DFT results

HSE predicts that cubic Ni4AlGe3 (space group Im-3m) has a mean atomic volume of 12 Å³ per atom.

GGA-PBEsol predicts that BaIn2AgZn (space group I4mm) has a mean atomic volume of 25 Å³ per atom.